First-principles data

HoVO4 (space group I4_1/amd, tetragonal) / r²SCAN / DOS effective mass md* of the conduction band: 1.2 m₀ / Nc at 300 K: 3.3e+19 cm⁻³ / splitting between the lowest and second-lowest conduction bands: 0.59 eV / effective mass of holes: 4.2 m₀ / hole density-of-states effective mass: 6.2 m₀ / effective density of states in the valence band at 300 K: 3.8e+20 cm⁻³
KNaAl2O(AsO4)2 (space group Pnma, orthorhombic) / HSE06 / theoretical direct band gap: 5.77 eV / bandgap calculated with spin–orbit coupling (SOC): 5.77 eV